Crystal, Symmetry, Method, Result
P11Rb3, Pbcn, r2SCAN+rVV10, electron density of states mass 1.1 m_e; effective density of conduction states at 300 K 3e+19 per cm³; distance to the next conduction band 0.05 eV; hole mass 10 m_e; hole density of states mass 12 m_e; effective density of valence states at 300 K 1e+21 per cm³
Na4O12Zr5, P-3m1, r²SCAN, electron density of states mass 0.78 m_e; effective density of conduction states at 300 K 1.7e+19 per cm³; distance to the next conduction band 1.32 eV; hole mass 2.4 m_e; hole density of states mass 2.6 m_e; effective density of valence states at 300 K 1.1e+20 per cm³
Br4Cl2Cs2Re, C2/m, r2SCAN+rVV10, electron density of states mass 12 m_e; effective density of conduction states at 300 K 9.9e+20 per cm³; distance to the next conduction band of its spin 0.00 eV; hole mass 4.7 m_e; hole density of states mass 6.5 m_e; effective density of valence states at 300 K 4.2e+20 per cm³
AuCuGa2Se4, I-4, r²SCAN, electron density of states mass 0.040 m_e; effective density of conduction states at 300 K 2e+17 per cm³; distance to the next conduction band 2.20 eV; hole mass 0.63 m_e; hole density of states mass 0.87 m_e; effective density of valence states at 300 K 2e+19 per cm³
InS5Sr2Tb, Cmc21, r²SCAN, electron density of states mass 0.46 m_e; effective density of conduction states at 300 K 7.7e+18 per cm³; distance to the next conduction band 0.24 eV; hole mass 1.6 m_e; hole density of states mass 1.6 m_e; effective density of valence states at 300 K 4.9e+19 per cm³
P6RaSr, Cm, r²SCAN, electron density of states mass 0.26 m_e; effective density of conduction states at 300 K 3.4e+18 per cm³; distance to the next conduction band 0.60 eV; hole mass 0.39 m_e; hole density of states mass 1.1 m_e; effective density of valence states at 300 K 2.9e+19 per cm³
Cr2CsGaO8, P-3m1, r²SCAN, electron density of states mass 12 m_e; effective density of conduction states at 300 K 1.1e+21 per cm³; distance to the next conduction band 0.00 eV; hole mass 2.8 m_e; hole density of states mass 4.5 m_e; effective density of valence states at 300 K 2.4e+20 per cm³
AuCl8Fe2Rb, P-1, r2SCAN+U+rVV10, electron density of states mass 17 m_e; effective density of conduction states at 300 K 1.7e+21 per cm³; distance to the next conduction band of its spin 0.00 eV; hole mass 4.7 m_e; hole density of states mass 6.9 m_e; effective density of valence states at 300 K 4.6e+20 per cm³
Br8Co2LiRb3, P-3m1, r2SCAN+U+rVV10, electron density of states mass 10 m_e; effective density of conduction states at 300 K 8.2e+20 per cm³; distance to the next conduction band of its spin 0.05 eV; hole mass 5.5 m_e; hole density of states mass 7.7 m_e; effective density of valence states at 300 K 5.3e+20 per cm³
Mn3Si2Te6, P-31c, r2SCAN+rVV10, electron density of states mass 0.44 m_e; effective density of conduction states at 300 K 7.3e+18 per cm³; distance to the next conduction band of its spin 0.17 eV; distance to the conduction bottom of the other spin 0.65 eV; hole mass 0.72 m_e; hole density of states mass 0.96 m_e
AlF6InZn, Imma, r²SCAN, electron density of states mass 2.4 m_e; effective density of conduction states at 300 K 9.4e+19 per cm³; distance to the next conduction band 0.67 eV; hole mass 8.7 m_e; hole density of states mass 12 m_e; effective density of valence states at 300 K 1.1e+21 per cm³
CsNdGeI6, P312, r2SCAN+rVV10, electron density of states mass 3.0 m_e; effective density of conduction states at 300 K 1.3e+20 per cm³; distance to the next conduction band 0.21 eV; hole mass 4.2 m_e; hole density of states mass 4.7 m_e; effective density of valence states at 300 K 2.5e+20 per cm³
CrF6Na, Pnma, r2SCAN+U, electron density of states mass 9.1 m_e; effective density of conduction states at 300 K 6.9e+20 per cm³; distance to the next conduction band of its spin 0.00 eV; distance to the conduction bottom of the other spin 0.90 eV; hole mass 27 m_e; hole density of states mass 21 m_e
Br6PbRbSb, P312, r2SCAN+rVV10, electron density of states mass 0.71 m_e; effective density of conduction states at 300 K 1.5e+19 per cm³; distance to the next conduction band 0.37 eV; hole mass 4.6 m_e; hole density of states mass 5.0 m_e; effective density of valence states at 300 K 2.8e+20 per cm³
CsRbSeTe, P3m1, r2SCAN+rVV10, electron density of states mass 0.63 m_e; effective density of conduction states at 300 K 1.3e+19 per cm³; distance to the next conduction band 2.44 eV; hole mass 2.1 m_e; hole density of states mass 6.0 m_e; effective density of valence states at 300 K 3.7e+20 per cm³
AsCl6CsMg, P312, r2SCAN+rVV10, electron density of states mass 3.4 m_e; effective density of conduction states at 300 K 1.6e+20 per cm³; distance to the next conduction band 0.16 eV; hole mass 19 m_e; hole density of states mass 23 m_e; effective density of valence states at 300 K 2.8e+21 per cm³